PBEsol run on Fe5Pt2Ni4Ag [Pmm2], +2.25% shear strain between [010] and [001] finished: density of states N(E) averaged over approximately EF ± 0.4 eV = 0.862 states/eV per atom, spin polarization near the Fermi level = -46.59 %, largest atomic spin magnetic moment = 2.801 Bohr magnetons, ΔE vs. the undeformed cell = 2.697 meV atom⁻¹, τ = 3.090 GPa
LDA run on Si2GeO6 [#21], biaxial ε∥ = -1%, (001) plane finished: volume = 14.3 Å³/atom
bond-order (force field) run on zinc-blende GaAs [F-43m], +3% shear strain between [110] and [001] finished: min. optical phonon freq. at Γ (imag. as negative) = 304.8 cm-1
PBE run on Sc3Y2N5 [#12], biaxial ε∥ = -0.75%, (001) plane finished: unit-cell parameter a = 10.88 Å, unit-cell edge length b = 3.273 Å, lattice constant c = 8.101 Å, ρ = 5.039 g/cm3, average nearest-neighbour interatomic distance = 2.274 Å, distance from scandium to the closest atom in its first coordination shell = 2.245 Å
r²SCAN run on ScPtSb [F-43m], on the lattice of YPtSb (remark: without LO-TO splitting) finished: ω_max(Γ) = 181 cm-1
GW (G₀W₀@PBE) run on SiSe2 [#122] finished: calculated bandgap = 3.35 eV; vs lab value: SiSe2 (phase not stated): band gap = 2.4 eV
rev-vdW-DF2 run on PdPtSe4 [#14], biaxial ε∥ = -0.5%, (001) plane finished: unit-cell parameter a = 5.894 Å, unit-cell edge length b = 7.752 Å, lattice constant c = 5.800 Å, ρ = 7.737 g/cm3, average nearest-neighbour interatomic distance = 2.445 Å, distance from selenium to the closest atom in its first coordination shell = 2.438 Å
PBE run on LiCuO2 [P3m1] finished: density of states N(E) averaged over approximately EF ± 0.2 eV = 1.105 states/eV per atom, Fermi velocity averaged over the Fermi surface = 1.245 10⁵ m/s
PBEsol run on beta-SiC, biaxial ε∥ = +0.5%, (111) plane finished: calculated minimum direct band gap = 4.397 eV; vs lab value: unstrained SiC (3C, F-43m): smallest direct gap = 6.0 eV (298 K)
PBEsol run on Zn2HgBeTe4 [#6] finished: calculated minimum direct band gap = 0.815 eV
PBE run on Tm3Mn8In [P63/mmc] (remark: 4f levels left out) finished: calculated Eg sampled on the k-grid (possibly larger than the full-zone gap, set to 0 when less than 0.1 eV) = 0.00 eV
PBEsol run on BAl3As4 [#38], biaxial ε∥ = +1.5%, (100) plane (remark: doubtful: the gap is so narrow that the bands may be inverted) finished: me* = 0.10 m₀